At the LAK level, Al in place of Ti in the a-HfO2 stack between TiN(001) electrodes (site in the electrode's interface layer (interface 1), CN(N) = 5, CN(O) = 1, 8.6×10¹³ cm⁻²) (remark: one site in one model; not checked against measurements) shows an E_f at the electrode Fermi level, relative to fcc Al and hcp Ti of 1.51 eV.
According to DFT-r2SCAN, the La_Al substitutional defect in an Mo(110)/amorphous Al2O3/Mo(110) metal-insulator-metal stack (in a-Al2O3, 8.5 Å from the outermost atomic plane of the electrode at interface 1, coordinated by 4 O, 8.9×10¹³ cm⁻²) (remark: one site in one model; includes a wider rearrangement of the stack; not checked against measurements) has a formation energy at the electrode's Fermi level (against double hcp La and fcc Al) of -1.53 eV.
At the DFT-HSE06 level, an oxygen vacancy in a stack of (010)-oriented monoclinic HfO2 between two W(110) electrodes (4.2 angstrom from the electrode's outer atomic plane at interface no. 1, inside monoclinic HfO2, bonding partners 3 Hf, 9.4×10¹³ per square centimetre) (remark: one site in one model; not checked against measurements) shows a formation energy at the metal gate Fermi level, chemical potential from O2 molecules of 6.19 eV, an E_scav(O), this site → interstitial in the electrode interior (negative = exothermic) of 6.84 eV and an O transfer energy from this site to the nearer interface (negative = favourable) of 1.40 eV.